Formula  Symmetry  System  Theory  Remark  Result
CoTi2S4  C2/m  (001) surface, 10.2 Å film  DFT-PBEsol  -  surface formation energy 1.73 J/m^2
(010)-oriented In<sub>2</sub>Sc<sub>3</sub>Se<sub>6</sub> surface  C2/m  17.3 Å slab  DFT (LDA)  doubtful: it includes the strain energy of another functional's geometry  surface formation energy 0.94 J/m^2
Cd<sub>4</sub>Hg<sub>4</sub>S<sub>5</sub>Se<sub>2</sub>Te  Cm  -  DFT-PBEsol  -  atomic volume 27.1 A^3/atom
InY<sub>2</sub>Zn  -  (110)-cut slab, approximately 10 Å thick, with Pb on the outermost In sites  DFT-r2SCAN  -  E<sub>vac</sub> − E<sub>F</sub> 3.65 eV